With LAK on r²SCAN geometries, we obtain for a Ga atom (with a share of the trapped electrons; neighbours O at 1.92, 1.93, 1.93 and 1.98 Å; nearest metal Ga at 2.78 Å; 1.87 Å from the defect) at an O vacancy (charge 0; the missing O was bonded to 1 In, 1 Ga and 2 Zn; nearest metals Zn at 1.8 Å, Ga at 1.9 Å, In at 2.0 Å, Zn at 2.5 Å and Zn at 3.7 Å) in a-InGaZnO₄ (cooling rate 270 K/ps) (remark: such values missed their lab check; a learned potential made the glass; the sign means little, as η is near 1) a ⁷¹Ga QCC (C_Q) of -13.6 MHz and an asymmetry ηQ of the quadrupole coupling tensor of 0.99.